Simulation summary

DFT-r2SCAN gives a regular Si-Si bond with added H and Cl near the interface of nitrided SiO2 on Si(001) (1.2 Å into the Si from interface 1) (remark: one site in one model; not checked against measurements) a passivation reaction energy (negative if exothermic) exchanging atoms with H2 molecules and Cl2 molecules (Fermi level at mid-gap of Si) of -1.09 eV and a passivation reaction energy (negative if exothermic) from HCl (Fermi level at mid-gap of Si) of -0.12 eV.